Calculated properties

formula	symmetry	case	functional	remark	result
Ru/o-ZrO₂/Ru stack in short circuit ((111)-oriented Pca2_1 film, (0001)-oriented metal)	-	6 cation planes thick, hcp Ru strained to fit the film, abrupt single-domain model, polarization counted from cubic fluorite, polarized from bottom to top, with one O vacancy in the outermost layer at the bottom interface, one per 46 Å², neutral cell, planes counted from the interface that the polarization points away from	r2SCAN+rVV10	not checked against measurements	out-of-plane polar cation–anion displacement in cation layer 1 0.16 angstrom; out-of-plane polar cation–anion displacement in cation layer 2 0.19 angstrom; out-of-plane polar cation–anion displacement in cation layer 3 0.19 angstrom; out-of-plane polar cation–anion displacement in cation layer 4 0.19 angstrom; out-of-plane polar cation–anion displacement in cation layer 5 0.19 angstrom; out-of-plane polar cation–anion displacement in cation layer 6 0.24 angstrom
a-InGaZnO₄	-	O atom (bonded to 2 Ga and 1 Zn; 3.39 Å from the defect) at an O vacancy holding two H (charge +2; as one H on metal and a hydroxyl; the missing O was bonded to 3 In and 1 Zn; nearest metals In at 2.0 Å, In at 2.3 Å, In at 2.4 Å, Zn at 2.4 Å and Zn at 3.0 Å)	r2SCAN meta-GGA	such values missed their lab check; a learned potential made the glass	oxygen-17 quadrupolar coupling C_Q 4.59 MHz; quadrupole asymmetry parameter η 0.57
indium gallium oxide (amorphous, 1 In per 1 Ga)	-	O atom (bonded to 1 In and 2 Ga; 2.82 Å from the defect) at an O vacancy (charge 0; the missing O was bonded to 3 In and 1 Ga; nearest metals Ga at 1.7 Å, In at 2.0 Å, In at 2.5 Å, In at 2.7 Å and In at 3.2 Å)	HSE06 on r2SCAN geometries	such values missed their lab check; a learned potential made the glass; it may ionize in a larger cell	oxygen-17 quadrupolar coupling C_Q 4.08 MHz
F in fcc Cu at the Σ = 11 symmetric tilt boundary, GB plane (113), rotation axis [11̄0]	-	substituting on the most open Cu site, one solute atom per 0.85 nm²	r2SCAN meta-GGA	this method missed its lab check	energy of the segregated solute minus that of the solute on a substitutional site in bulk Cu -0.18 eV
non-crystalline SiO₂ with 4.1 surface OH groups per square nanometer	-	reaction [C4H12NSi]* + Ru(cymene)(chd) → [C4H12NSi]Ru(cymene)* + chd (Ru(cymene)(chd) = (1,3-cyclohexadiene)(p-cymene)ruthenium) at a full inhibitor layer of bis(dimethylamino)dimethylsilane (bound by SiMe2(NMe2)2 + H* → SiC4H12N* + C2H7N; 2.1 per nm²), 1.45 nm² cell, gas at 10 Pa	transition-state theory on HSE06-D3(BJ)//r2SCAN+rVV10	not checked against measurements; a spectator ligand has slipped on or left its metal; no saddle was found; one patch of a glass that a learned potential made; the products lie above the transition state; the slab has a lower form; with estimated vibrations	log10 of net reaction events per site per second at 150 °C, disregarding competing reactions -30.0; log10 of net reaction events per site per second at 250 °C, disregarding competing reactions -24.3; log10 of net reaction events per site per second at 350 °C, disregarding competing reactions -20.4
gas-phase fragmentation of precursor ion SiCl₂(OH)⁺ to product ion SiCl₂⁺ and neutral OH	-	-	ωB97M-V//ωB97X-D3(BJ)	not checked against measurements	dissociation energy at 0 K 5.62 eV
aqueous-phase attack of the OH⁻ ion that cleaves the Si–N bond of Si(NHSiH₃)(NH₂)₂-NHSiH₃ (a cluster representing silicon nitride)	-	3 further explicit waters, etchant at 1 mol/L, associative path	ωB97M-V/SMD//B3LYP-D4	this method missed its lab check	Gibbs free energy of the reactant complex relative to the separated reactants at 25 °C 29.7 kJ/mol; first transition-state free energy referenced to the reactants at infinite separation (silicon–oxygen bond formation, 25 °C) 58.1 kJ/mol; ΔG(INT1, adduct) at 25 °C relative to separated reactants 32.2 kJ/mol; G_rel of the 2nd TS (H transfer, 25 °C, reference: reactants at infinite separation) 58.8 kJ/mol; Gibbs free energy of the second intermediate (adduct) relative to the separated reactants at 25 °C 51.2 kJ/mol; Gibbs free energy of the product complex relative to the separated reactants at 25 °C -10.7 kJ/mol
gaseous GeH2(C2H4)⁻	-	doublet, rearranged, anion of: (ethylene)dihydridogermanium	ωB97X-D3(BJ)	-	Hirshfeld atomic charge of Ge -0.28 e; integrated spin density on the Ge atom (Hirshfeld partitioning) 0.20
2H-Se₂W	P6₃/mmc	Liᵢ defect, with the pure elements as reservoirs	HSE06 hybrid DFT	a lower state may be missing; not checked against measurements	formation energy with the Fermi level at midgap -0.49 eV; most stable charge state with the Fermi level at midgap 1 e; defect formation energy ΔHD,q (q = +1, EF = EV) -1.25 eV
the aqueous equilibrium [Sb(OH)4]⁻ + C2H4O2 ⇌ [Sb(C2H3O2)(OH)3]⁻ + H2O	-	ligand, in any protonation state: acetate	r2SCAN-D4/SMD//B3LYP-D4 with 12 explicit outer waters	not checked against measurements, and ωB97M-V/SMD's mean absolute error on binding constants is 1.8 log units	log10(Keq) at T = 25 °C 6.2
reaction Ru(MeCp)2(g) + 31 O3(g) → Ru(s) + 12 CO2(g) + 31 O2(g) + 7 H2O(g)	-	-	ωB97M-V with measured sublimation enthalpies	this method missed its lab check	reaction enthalpy ΔH at T = 298 K -125.54 eV
gas-phase reaction InH2(SH) → InH + H2S	-	-	transition-state theory on CCSD(T)//PBE0-D3(BJ)	not checked against measurements	log10 k_uni (s⁻¹) in the high-pressure limit at 200 °C -7.6; log10 k_uni (s⁻¹) in the high-pressure limit at 300 °C -3.9; log10 k_uni (s⁻¹) in the high-pressure limit at 400 °C -1.2
reaction SnF₂Cl(g) + e⁻ → SnF₂⁺(g) + Cl⁻(g) + e⁻	-	-	r2SCAN-D4//ωB97X-D3(BJ)	not checked against measurements	thermochemical onset at 0 K 9.09 eV
baddeleyite-type HfO₂	-	(Fᵢ–F_{O}) defect complex, charge -1, spin 1/2, on the O site with 3 Hf at a mean 2.08 Å, about C1 symmetry, nucleus: F with 3 Hf at 2.18 to 2.30 Å, 1 F at 2.23 Å and 1 O at 2.39 Å, part of the defect, 2.3 Å from the atom with the most spin	PBEsol on HSE06 geometries	in a test radical the isotropic part was over 25% off the all-electron value	isotropic ¹⁹F hyperfine coupling constant 6.92 MHz; ¹⁹F dipolar hyperfine coupling T (A∥ = A_iso + 2T) 5.32 MHz
self-trapped holes (a peroxide at charge +2) in amorphous In-Ga-Zn oxide (In:Ga:Zn = 1:1:2)	-	on atoms within a few Å of an O site at the top of the valence band, originally bonded to Zn at 1.83 Å, Zn at 1.91 Å, Zn at 1.92 Å, Fermi level at the conduction band minimum, against the perfect film	r2SCAN meta-GGA	a learned potential made the glass; not checked against measurements, and a related check on crystals missed; one site in one model; the holes would rather be in the valence band	formation energy in charge state +2 3.33 eV
w-Al₀.₉₂₆Sc₀.₀₃₇B₀.₀₃₇N with a 180° domain wall on (101̄0)	-	the zigzag inversion boundary IDB*, one random arrangement of 216 sites	r2SCAN+rVV10	-	⟨d(Al)⟩ in the domain interior 1.890 angstrom; ⟨d(Sc)⟩ in the domain interior 2.045 angstrom; ⟨d(B)⟩ in the domain interior 1.673 angstrom; avg. Al bond length, DW region 1.884 angstrom; avg. Sc bond length, DW region 2.049 angstrom; avg. B bond length, DW region 1.666 angstrom
Cd-doped polar orthorhombic HfO₂ (Pca2₁) with Cd on 6.25% of cation sites and charge-compensating vacancies on 3.12% of O sites	-	stress-free, one quasi-random Hf30Cd2O62 cell, single domain, axis 1 the long one and 3 along the polarization as counted from fluorite	r2SCAN meta-GGA	not checked against measurements	elastic constant C11 357 GPa; elastic constant C22 374 GPa; elastic constant C33 383 GPa; elastic constant C23 129 GPa; elastic constant C13 114 GPa; elastic constant C12 139 GPa
gas-phase dissociation AlH2(OMe) → AlH(OMe) + H	-	-	PBE0-D3(BJ)//ωB97X-D3(BJ)	not checked against measurements	BDE at 0 K 3.37 eV
reaction MoCp(CO)2(NO)* → MoCp(CO)2* + NO* on Mo(110)	-	-	optB88-vdW//rev-vdW-DF2	the same calculation in rev-vdW-DF2 missed its lab check; an earlier saddle may be higher; it probably has a faster way to split	reaction barrier measured from the adsorbed reactant 0.53 eV; transition-state level on the energy profile, with the gas-phase reactant as zero -5.43 eV
H2S adsorbed on bare CoSi2(111), ending in a Si-Co-Si trilayer	-	coverage 0.91 per nm², intact	vdW-DF2	at best metastable, as a reacted form is lower in r2SCAN+rVV10	length of the shortest adsorbate-to-surface S-Co bond 2.41 angstrom
Ru5 cluster adsorbed on clean alpha-Al₂O₃(0001)	-	lowest form found, unreacted with the surface	DFT (PBEsol)	the same calculation in r2SCAN+rVV10 missed its lab check	Eb/n relative to isolated adatoms (positive = attractive) 2.79 eV; ΔE for detaching one adatom to infinite separation on the surface 3.79 eV; ΔE per atom relative to bulk metal 2.78 eV; average binding energy per atom of the supported cluster, free-atom reference (positive = bound) 4.99 eV; dissociation energy into adsorbed 3-atom and 2-atom clusters 4.47 eV
neutral O atom interacting with a neutral Tl atom in vacuum	-	lowest electronic state found, relative to the separate atoms	scalar-relativistic Hartree-Fock	not checked against measurements; lacks spin-orbit coupling, which matters here	pair potential V(r) at r = 0.8 Å 199.2 eV; pair potential V(r) at r = 0.9 Å 123.4 eV; pair potential V(r) at r = 1 Å 77.47 eV; pair potential V(r) at r = 1.1 Å 48.47 eV; pair potential V(r) at r = 1.2 Å 29.66 eV; pair potential V(r) at r = 1.3 Å 17.66 eV
neutral Cr atom interacting with a neutral Ru atom in vacuum	-	lowest electronic state found, head-on collision, by centre-of-mass energy	scalar-relativistic LDA	not checked against measurements	classical turning point at 1 eV 1.460 angstrom; classical turning point at 3 eV 1.422 angstrom; classical turning point at 10 eV 1.331 angstrom; classical turning point at 30 eV 1.193 angstrom; classical turning point at 100 eV 0.991 angstrom; classical turning point at 300 eV 0.794 angstrom
wurtzite GaN	P63mc	F on N's site next to Mg on Ga's site, charge +1, atom: N with 3 Ga at 1.91 to 1.92 Å and 1 Mg at 1.99 Å, 2.0 Å from the defect	r2SCAN meta-GGA	-	ground-state q_Bader(N) -1.73 e; change in N Bader charge relative to the perfect crystal -0.12 e